First-principles data

Crystal  System  Theory  Remark  Result
single Zr impurity on a subsurface Ni site 1.7 Å deep in ferromagnetic Ni(100)  -  rev-vdW-DF2  -  height of Zr above the clean surface's top atoms -1.55 Å; displacement of Zr from the lattice site 0.14 Å; distance from Zr to the nearest Ni 2.51 Å; Bader charge of Zr 1.39 e; change in the slab's magnetic moment -3.7 μB; largest displacement of a host atom 0.22 Å
Zr in place of one N atom 4.3 Å below the TiN(100) surface  Zr relaxes off the site  rev-vdW-DF2  -  height of Zr above the clean surface's top atoms -3.39 Å; displacement of Zr from the lattice site 1.22 Å; distance from Zr to the nearest N 2.14 Å; distance from Zr to the nearest Ti 2.24 Å; Bader charge of Zr 0.61 e; largest displacement of a host atom 0.85 Å
Si-terminated TaSi2(10-12) with one Si atom in the surface plane replaced by Zr  -  rev-vdW-DF2  -  height of Zr above the clean surface's top atoms 0.47 Å; displacement of Zr from the lattice site 0.74 Å; distance from Zr to the nearest Si 2.65 Å; distance from Zr to the nearest Ta 2.79 Å; Bader charge of Zr 0.84 e; largest displacement of a host atom 0.19 Å
Zr substituting for one Ti atom in the first layer of the Ti(0001) surface  -  rev-vdW-DF2  magnetic, but relaxed without spin  height of Zr above the clean surface's top atoms 0.56 Å; displacement of Zr from the lattice site 0.56 Å; distance from Zr to the nearest Ti 2.94 Å; Bader charge of Zr -0.04 e; largest displacement of a host atom 0.10 Å
substitutional Zr at the Nb site 1.2 Å below the Si-terminated NbSi2(10-12) surface  -  rev-vdW-DF2  -  height of Zr above the clean surface's top atoms -0.97 Å; displacement of Zr from the lattice site 0.22 Å; distance from Zr to the nearest Si 2.68 Å; distance from Zr to the nearest Nb 3.23 Å; Bader charge of Zr 1.25 e; largest displacement of a host atom 0.23 Å